First-principles data

## α-cristobalite SiO2(101) with 4.9 single silanols per nm², surface O atom (bonded to H and Si, and to Al of the adsorbate; 0.3 Å below the adsorbate-free surface's top heavy atom) beside intact adsorbed AlH3(NEtMe2), coverage 0.61 per nm²
r²SCAN ΔSCF on r²SCAN+rVV10 geometries results
remark: its lab check passed, but had no case like this
BE(O 1s) relative to E_vac of the surface prior to adsorption (single-line experimental calibration): 538.91 eV
XPS chemical shift of O 1s from the substrate component: 0.94 eV
initial-state contribution to the substrate-referenced oxygen 1s binding-energy shift: 0.73 eV
O 1s XPS shift due to final-state effects, measured from the substrate's own peak: 0.21 eV

## HfO2(-111) (monoclinic, hydroxylated, 2.3 terminal OH nm⁻² + 2.3 bridging OH nm⁻²), surface O atom (bonded to Hf, and to Mo of the adsorbate; accepting an H bond from O; 0.1 Å above the adsorbate-free surface's top heavy atom) beside the adsorbed product of the step O-MoO2Cl* + H2O → O-MoO2(OH)* + HCl (earlier: MoO2Cl2 binds at O-H and loses Cl as HCl), θ = 0.76 nm⁻²
HSE06 ΔSCF on r²SCAN+rVV10 geometries results
remark: its lab check passed, but had no case like this; the product may have lower forms
BE(O 1s) relative to E_vac of the surface prior to adsorption (single-line experimental calibration): 536.32 eV
XPS chemical shift of O 1s from the substrate component: 1.12 eV

## amorphous Al2O3 bearing 7.2 OH groups per square nanometer, surface O atom (bonded to H and 2 Al; donating an H bond to O; 2.5 Å below the adsorbate-free surface's top heavy atom) beside intact adsorbed TiBr4, θ = 0.90 nm⁻²
r²SCAN ΔSCF on r²SCAN+rVV10 geometries results
remark: its lab check passed, but had no case like this; one small patch, and a learned potential made the glass; the surface is metastable, as it has a lower form; partly dissociated, with a bond stretched by over 18%; a bond of the surface opens
BE(O 1s) relative to E_vac of the surface prior to adsorption (single-line experimental calibration): 537.90 eV
XPS chemical shift of O 1s from the substrate component: 1.87 eV
initial-state contribution to the substrate-referenced oxygen 1s binding-energy shift: 1.39 eV
O 1s XPS shift due to final-state effects, measured from the substrate's own peak: 0.48 eV